isolated slab with 7 metal-atom layers built from bulk P21/c Hf0.5Zr0.5O2 in the (010) orientation, Hf/Zr/Hf/Zr plane sequence, bare faces by LDA on r²SCAN+rVV10 geometries (remark: not checked against measurements) -> surface energy (mean of both faces) 1.67 J/m2, energy relative to the bulk monoclinic (P21/c) phase 396.1 meV per cation, magnitude of the difference between its faces' vacuum levels 0.03 eV
a free-standing (-101) film of 10 cation layers cut from monoclinic (P21/c) ZrO2, bare by one-shot HSE06 on r²SCAN+rVV10 orbitals and geometries (remark: not checked against measurements) -> surface energy (mean of both faces) 1.37 J/m2, energy relative to the bulk monoclinic (P21/c) phase 301.6 meV per cation
Pd2Si in P-62m, (10-11) surface, outer planes as cut: Pd/Si/PdSi/Si at depths of 0.0/0.2/0.7/1.2 Å by RPBE//rev-vdW-DF2 (remark: not checked against measurements) -> surface energy (at mid-range chemical potentials) 1.14 J/m2
isolated slab with 8 metal-atom layers built from bulk P21/c HfO2 in the (110) orientation, under +1.5% biaxial strain, clean surfaces by LDA on r²SCAN+rVV10 geometries (remark: not checked against measurements) -> surface energy (mean of both faces, relative to the equally strained crystal) 1.67 J/m2, energy relative to the bulk monoclinic (P21/c) phase without strain 541.9 meV per cation, energy of the equally strained crystal that it was cut from relative to the bulk monoclinic (P21/c) phase without strain 34.0 meV per cation, magnitude of the difference between its faces' vacuum levels 0.00 eV